DFT results

B3 AlP, As_i center, chemical potentials referenced to the elemental phases by HSE06 (remark: a lower state may be missing; the guest may have taken a host atom's site; not checked against measurements) => energy of formation for net charge +3 with the electron chemical potential at the VBM 1.98 eV
amorphous Al2O3 with 7.2 OH per nm², reaction O-H* + MoO2Cl2 → O-MoO2Cl* + HCl at a full inhibitor layer of 1,3-diisopropylimidazol-2-ylidene (bound by IiPr → IiPr*; 0.9 per nm²), 1.11 nm² cell by HSE06-D3(BJ)//r2SCAN+rVV10 (remark: not checked against measurements; one patch of a glass that a learned potential made; the slab has a lower form) => transition-state level, with the zero of energy at the separated reactants -1.09 eV, activation barrier from the adsorbed state 0.79 eV, energy of the adsorbed products relative to the separated reactants -1.87 eV, reaction energy including product desorption, relative to the separated reactants -1.17 eV
the gas-phase dissociative ionization e⁻ + Nb(NtBu) → Nb⁺ + NtBu + 2 e⁻ by PBE0-D3(BJ)//ωB97X-D3(BJ) (remark: not checked against measurements; an atom's spin-orbit lowering may be too small) => reaction threshold energy from thermochemistry at 0 K 11.97 eV
dissociation of adsorbed CH3F into adsorbed CH3 and F on the Al/Co-terminated CoAl(110) surface by optB88-vdW//rev-vdW-DF2 (remark: the same calculation in rev-vdW-DF2 missed its lab check) => activation energy (E_a) relative to the adsorbed reactant state 0.78 eV, apparent activation barrier, referenced to the gas-phase reactant 0.51 eV
4H-SiC (No. 186), Ag_Si center, at the h site of Si, total magnetic moment 1 μ_B for q = -2 and 0 μ_B for q = -3, metastable configuration for q = -3 by HISS (remark: such barriers missed their lab check, and real ones can be far lower) => electron capture barrier E_b (classical, CCD, initial charge state q = -2) 0.24 eV, non-radiative electron-capture barrier by Marcus theory, starting from charge state -2 0.25 eV
ZrNi2Si2 (No. 139), monocrystalline with (101) top facet, current flow along [010], zero surface specularity by r2SCAN + a Boltzmann size-effect model (remark: not checked against measurements; its bulk resistivity comes from a calculation that missed its lab check) => resistivity of a 5 nm wide square wire at 295 K 45.0 uOhm cm, resistivity of a 10 nm wide square wire at 295 K 30.0 uOhm cm, resistivity of a 20 nm wide square wire at 295 K 22.5 uOhm cm
GaAs (No. 216), constant hydrostatic P = −2 GPa, tension ∥ [111], other σ_ij relaxed, σ and ε referenced to the state under P alone by r2SCAN => relative change in volume ΔV/V_0 under 1% tensile strain 0.7 %, relative change in volume ΔV/V_0 under 2.5% tensile strain 1.8 %, relative change in volume ΔV/V_0 under 5% tensile strain 3.7 %, relative change in volume ΔV/V_0 under 7.5% tensile strain 5.8 %, relative change in volume ΔV/V_0 under 10% tensile strain 8.0 %, relative change in volume ΔV/V_0 under 12.5% tensile strain 10.3 %
Ta (Im-3m), randomly placed Al atoms on Ta sites, 12.0 per 100 lattice sites by LDA on PBEsol geometries => electronic density of states at the Fermi energy, N(E_F) 1.0 states/(eV atom)
adsorbed HI on Ru(0001) with preadsorbed I at 5.9 atoms/nm², A = 1.02 nm² by r2SCAN+rVV10//rev-vdW-DF2 (remark: the same calculation in rev-vdW-DF2 missed its lab check on clean surfaces) => adsorption energy (negative values indicate binding) -0.90 eV
hydroxyl-covered monoclinic HfO2(-111) with OH densities of 2.3 nm⁻² (terminal) and 2.3 nm⁻² (bridging), C atom (in C2H6HfN; bonded to 3 H and N; one of 2 alike) of the adsorbed product of the step O-H* + (O)2Hf(NMe2)2* → (O)3Hf(NMe2)* + HNMe2 (earlier: Hf(NMe2)4 binds at O-H and loses NMe2 as HNMe2, then the grafted group loses NMe2 as HNMe2 to another O-H), surface coverage 0.76 nm⁻² by PBEsol ΔSCF on r2SCAN+rVV10 geometries (remark: its lab check passed, but had no case like this; the product may have lower forms) => C 1s binding energy (referenced to the vacuum level of the adsorbate-free surface, calibrated to one measured line) 290.41 eV
gaseous S(OMe)2⁻, doublet, anion of: dimethoxosulfur by ωB97X-D3(BJ) => energy of zero-point vibrations 2.216 eV
Co (No. 194), randomly located nitrogen interstitial defects (N_i), 6.2 per 100 host sites, ferromagnetic initial configuration by r2SCAN on PBEsol geometries (remark: this functional tends to overestimate metals' moments) => electronic density of states at the Fermi energy, N(E_F) 0.77 states/(eV atom)
amorphous SiO2 surface at a coverage of 4.1 OH per nm², Sn atom (in C8H25N4Sn; bonded to 4 N, and to O of the surface) of reacted Sn(NMe2)4 (turned into C8H25N4Sn (with H from the slab, on O)), surface coverage 0.69 nm⁻² by r2SCAN+rVV10 (remark: one small patch, and a learned potential made the glass; the surface is metastable, as it has a lower form; other products may be lower) => distance from Sn to its nearest bonded N neighbour 2.05 Å, largest bonded Sn–N distance 2.39 Å, Sn–O bond length to the surface 2.05 Å, height above the topmost non-hydrogen atom of the adsorbate-free surface 1.3 Å
gas-phase electron-impact dissociative ionization e + (CF3)2CHOH → (CF3)2COH⁺ + H + 2e, parent molecule: hexafluoroisopropanol by r2SCAN-D4//ωB97X-D3(BJ) => reaction threshold energy from thermochemistry at 0 K 12.62 eV
Rh_4 on Si(111):CH3, one CH3 per outermost Si atom, lowest-energy geometry found, no chemical reaction with the support by r2SCAN+rVV10 (remark: this method missed its lab check; rests on an intact structure that is metastable against reacting with the surface) => energy per atom relative to the bulk metal 3.14 eV, E_bind per atom, free-atom reference (positive = stable) 2.65 eV, splitting energy into 2-atom + 2-atom adsorbed clusters 1.90 eV
isolated neutral Ne–Re atom pair, lowest electronic state found, relative to the separated-atom limit by scalar-relativistic PBE0 (remark: not checked against measurements) => energy relative to the separated atoms at R = 0.25 Å 7166.8 eV, energy relative to the separated atoms at R = 0.3 Å 4595.1 eV, energy relative to the separated atoms at R = 0.35 Å 3053.4 eV, energy relative to the separated atoms at R = 0.4 Å 2112.7 eV, energy relative to the separated atoms at R = 0.45 Å 1508.0 eV, energy relative to the separated atoms at R = 0.5 Å 1096.6 eV